Task: estimate the r2SCAN-D4//ωB97X-D3(BJ) result for the gas-phase ion-pair formation e⁻ + SiHClBrI → SiHClBr⁺ + I⁻ + e⁻ (remark: not checked against measurements).
Answer: 0 K thermochemical threshold energy 7.82 eV

Q: What does ωB97M-V//ωB97X-D3(BJ) give for F atom elimination from VF$_{5}$ upon gas-phase electron capture to leave the VF$_{4}$⁻ anion (remark: not checked against measurements; far from the other functionals)?
A: The 0 K thermochemical threshold energy is -0.82 eV.

Task: estimate the r2SCAN-D4//ωB97X-D3(BJ) result for the gas-phase dissociative ionization e⁻ + WF5(OEt) → WF5⁺ + OEt + 2 e⁻ (remark: not checked against measurements; a structure keeps a stray imaginary mode).
Answer: 0 K thermochemical threshold energy 12.78 eV

Task: estimate the CCSD(T)//ωB97X-D3(BJ) result for the gas-phase dissociative electron attachment e⁻ + BBr3(SMe2) → BBr2(SMe2) + Br⁻ (remark: not checked against measurements).
Answer: 0 K thermochemical threshold energy 0.67 eV

Task: estimate the r2SCAN-D4//ωB97X-D3(BJ) result for the gas-phase dissociative ionization e⁻ + AsH2(OEt) → AsH(OEt) + H⁺ + 2 e⁻ (remark: not checked against measurements).
Answer: 0 K thermochemical threshold energy 16.50 eV

Q: What does r2SCAN-D4//ωB97X-D3(BJ) give for the reaction PF$_{2}$Cl(g) + e⁻ → PFCl⁺(g) + F(g) + 2e⁻ (remark: not checked against measurements)?
A: The 0 K thermochemical threshold energy is 14.04 eV.

Q: What does B2GP-PLYP-D3(BJ)//ωB97X-D3(BJ) give for the gas-phase dissociative ionization e⁻ + Cu(N2) → Cu⁺ + N2 + 2 e⁻ (remark: not checked against measurements)?
A: The 0 K thermochemical threshold energy is 7.84 eV.

Task: estimate the B2GP-PLYP-D3(BJ)//ωB97X-D3(BJ) result for the gas-phase dissociative ionization e⁻ + GeMeF → GeF + CH3⁺ + 2 e⁻ (remark: not checked against measurements).
Answer: 0 K thermochemical threshold energy 12.51 eV

Q: What does r2SCAN-D4//ωB97X-D3(BJ) give for the gas-phase ion-pair formation e⁻ + C5Me5H → C10H15⁺ (SMILES [CH2]C1=C(C)C(C)C(C)=C1C) + H⁻ + e⁻ (parent molecule: pentamethylcyclopentadiene) (remark: not checked against measurements)?
A: The 0 K thermochemical threshold energy is 9.41 eV.

Q: What does B2GP-PLYP-D3(BJ)//ωB97X-D3(BJ) give for Cl atom elimination from InCl$_{2}$(NSi$_{2}$H$_{6}$) upon gas-phase electron capture to leave the InCl(NSi$_{2}$H$_{6}$)⁻ anion (remark: not checked against measurements)?
A: The 0 K thermochemical threshold energy is 0.49 eV.

Task: estimate the PBE0-D3(BJ)//ωB97X-D3(BJ) result for F atom elimination from CF$_{2}$ upon gas-phase electron capture to leave the CF⁻ anion (remark: not checked against measurements).
Answer: 0 K thermochemical threshold energy 4.66 eV

Q: What does ωB97M-V//ωB97X-D3(BJ) give for the gas-phase dissociative ionization e⁻ + nPrNH2 → CH3CH2CH2NH⁺ (rearranged) + H + 2 e⁻ (parent molecule: propylamine)?
A: The 0 K thermochemical threshold energy is 9.34 eV.